Simulation summary

r2SCAN meta-GGA run on MgAs2 (C2/m, no. 12) finished: TD-DFT reflectivity R at λ = 58.4 nm = 4.6 %, TD-DFT reflectivity R at λ = 30.4 nm = 0.12 %, TDDFT absorption depth at 58.4 nm = 52.6 nm, TDDFT absorption depth at 30.4 nm = 79.5 nm
r2SCAN meta-GGA run on ordered IrBr0.5Cl2.5 (Cm, no. 8) finished: TD-DFT reflectivity R at λ = 58.4 nm = 12.3 %, TD-DFT reflectivity R at λ = 30.4 nm = 0.52 %, TDDFT absorption depth at 58.4 nm = 9.0 nm, TDDFT absorption depth at 30.4 nm = 54.2 nm
r2SCAN meta-GGA run on MgC4N2H4Cl2 (Cmmm, no. 65) finished: TD-DFT reflectivity R at λ = 58.4 nm = 7.69 %, TD-DFT reflectivity R at λ = 30.4 nm = 0.49 %, TDDFT absorption depth at 58.4 nm = 10.5 nm, TDDFT absorption depth at 30.4 nm = 50.9 nm
r2SCAN meta-GGA run on RuIr2Te6 (C2/m, no. 12) finished: TD-DFT reflectivity R at λ = 58.4 nm = 11.61 %, TD-DFT reflectivity R at λ = 30.4 nm = 0.37 %, TDDFT absorption depth at 58.4 nm = 16.7 nm, TDDFT absorption depth at 30.4 nm = 24.7 nm